First-principles data

When Rb3FeS3 [P21/c, #14] is calculated with hybrid DFT (HSE06), the electronic permittivity is 3.69, the refractive index is 1.92, the birefringence is 0.121, the reflectance below the gap is 0.100 and the electronic polarisability is 23.4 Å³ per formula unit.

We ran r2SCAN+U+rVV10 and HSE06 on CoSb2O3Br2 [P-1] and found that its electronic permittivity is 4.46, its ionic permittivity is 6.60, its refractive index is 2.11, its birefringence is 0.246, its reflectance below the gap is 0.128 and its electronic polarisability is 20.7 Å³ per formula unit.

When BiSbS3 [C2/m] is calculated with r2SCAN and r2SCAN+rVV10, the electronic permittivity is 12.0, the ionic permittivity is 30.0, the refractive index is 3.46, the birefringence is 0.504, the reflectance below the gap is 0.304 and the electronic polarisability is 23.9 Å³ per formula unit.

We ran r2SCAN+U and HSE06 on MnAl2TiO6 [R3, #146] and found that its electronic permittivity is 4.20, its ionic permittivity is 11.2, its refractive index is 2.05, its birefringence is 0.055, its reflectance below the gap is 0.118 and its electronic polarisability is 11.8 Å³ per formula unit.

When proustite Ag3AsS3 is calculated with hybrid DFT (HSE06), the electronic permittivity is 6.80, the refractive index is 2.61, the birefringence is 0.244, the reflectance below the gap is 0.198 and the electronic polarisability is 23.9 Å³ per formula unit. Experiment gives it an electronic permittivity of 6.3 (proustite, along c, 295 K), a refractive index of 2.89 (proustite, mean of principal indices) and a size of the birefringence of 0.3 (proustite, at 589 nm).

When monoclinic ScOF [P21/c, #14] is calculated with hybrid DFT (HSE06), the electronic permittivity is 3.26, the refractive index is 1.81, the birefringence is 0.155, the reflectance below the gap is 0.083 and the electronic polarisability is 3.52 Å³ per formula unit.

We ran r2SCAN+U and PBEsol+U on BaMoO3 [C2221] and found that its electronic permittivity is 6.87, its refractive index is 2.62, its birefringence is 0.409, its reflectance below the gap is 0.200, its electronic polarisability is 11.4 Å³ per formula unit and its highest polar longitudinal frequency is 725 cm-1.

We ran r2SCAN+U and HSE06 on Mg7Mn5O12 [P3m1, #156] and found that its electronic permittivity is 3.62, its ionic permittivity is 10.3, its refractive index is 1.90, its birefringence is 0.024, its reflectance below the gap is 0.097 and its electronic polarisability is 26.7 Å³ per formula unit.

We ran r2SCAN and r2SCAN+rVV10 on AgInGeSe4 [I-4, #82] and found that its electronic permittivity is 7.09, its ionic permittivity is 2.94, its refractive index is 2.66, its birefringence is 0.023, its reflectance below the gap is 0.206 and its electronic polarisability is 30.6 Å³ per formula unit.

We ran r2SCAN+U and HSE06 on SrMnO(BO3) [Pnma] and found that its electronic permittivity is 3.57, its ionic permittivity is 7.25, its refractive index is 1.89, its birefringence is 0.203, its reflectance below the gap is 0.095 and its electronic polarisability is 9.12 Å³ per formula unit.

When Ba2VSe4 [P21/m, #11] is calculated with hybrid DFT (HSE06), the electronic permittivity is 6.05, the refractive index is 2.46, the birefringence is 0.282, the reflectance below the gap is 0.178 and the electronic polarisability is 31.5 Å³ per formula unit.

We ran DFT (r2SCAN) on BaAgIrF6 [P312] (remark: has imaginary modes) and found that its electronic permittivity is 2.50, its refractive index is 1.58, its birefringence is 0.068, its reflectance below the gap is 0.051, its electronic polarisability is 12.7 Å³ per formula unit and its highest polar longitudinal frequency is 527 cm-1.

When Hf7TiO16 [P-1, #2] is calculated with hybrid DFT (HSE06), the electronic permittivity is 4.47, the refractive index is 2.11, the birefringence is 0.079, the reflectance below the gap is 0.128 and the electronic polarisability is 34.8 Å³ per formula unit.

When Ca2AlTiSi2O9F [P1] is calculated with hybrid DFT (HSE06), the electronic permittivity is 3.10, the refractive index is 1.76, the birefringence is 0.074, the reflectance below the gap is 0.076 and the electronic polarisability is 17.6 Å³ per formula unit.

When YAl7N8 [Cm, #8] is calculated with DFT (r2SCAN), the electronic permittivity is 4.62, the ionic permittivity is 4.71, the refractive index is 2.15, the birefringence is 0.024, the reflectance below the gap is 0.133 and the electronic polarisability is 23.6 Å³ per formula unit.

When Y2MgZrO6 [P21/c, #14] is calculated with hybrid DFT (HSE06), the electronic permittivity is 3.90, the refractive index is 1.98, the birefringence is 0.051, the reflectance below the gap is 0.107 and the electronic polarisability is 14.3 Å³ per formula unit.

We ran hybrid DFT (HSE06) on AuIrS2 [R-3m, #166] and found that its electronic permittivity is 9.23, its refractive index is 3.04, its birefringence is 0.050, its reflectance below the gap is 0.255 and its electronic polarisability is 13.4 Å³ per formula unit.

When YSeS [Immm, #71] is calculated with DFT (r2SCAN) (remark: has imaginary modes), the electronic permittivity is 7.09, the refractive index is 2.66, the birefringence is 0.337, the reflectance below the gap is 0.206, the electronic polarisability is 11.5 Å³ per formula unit and the highest polar longitudinal frequency is 319 cm-1.

We ran hybrid DFT (HSE06) on CuAuGa2O4 [P-6m2] and found that its electronic permittivity is 5.77, its refractive index is 2.40, its birefringence is 0.373, its reflectance below the gap is 0.170 and its electronic polarisability is 13.4 Å³ per formula unit.

When PdSnF6 [R-3, #148] is calculated with hybrid DFT (HSE06), the electronic permittivity is 2.42, the refractive index is 1.56, the birefringence is 0.033, the reflectance below the gap is 0.047 and the electronic polarisability is 8.67 Å³ per formula unit.

When BaMnPF [P4/nmm, #129] is calculated with r2SCAN and HSE06, the electronic permittivity is 5.86, the ionic permittivity is 6.35, the refractive index is 2.42, the birefringence is 0.529, the reflectance below the gap is 0.173 and the electronic polarisability is 12.2 Å³ per formula unit.

We ran hybrid DFT (HSE06) on Zr(PO4)F [C2/c, #15] and found that its electronic permittivity is 2.80, its refractive index is 1.67, its birefringence is 0.106, its reflectance below the gap is 0.063 and its electronic polarisability is 8.69 Å³ per formula unit.

We ran hybrid DFT (HSE06) on In2S3 [I41md, #109] and found that its electronic permittivity is 4.30, its refractive index is 2.07, its birefringence is 0.026, its reflectance below the gap is 0.122 and its electronic polarisability is 18.7 Å³ per formula unit. Experiment gives In2S3 (β, I41/amd) an electronic permittivity of 6.5 (300 K, n-type). Experiment gives In2S3 (γ, P-3m1) a refractive index of 3.06 (300 K, As-doped).

We ran r2SCAN and r2SCAN+rVV10 on SrCa5P4 [C2/m, #12] (remark: has imaginary modes) and found that its electronic permittivity is 6.88, its refractive index is 2.62, its birefringence is 0.073, its reflectance below the gap is 0.201, its electronic polarisability is 43.0 Å³ per formula unit and its highest polar longitudinal frequency is 340 cm-1.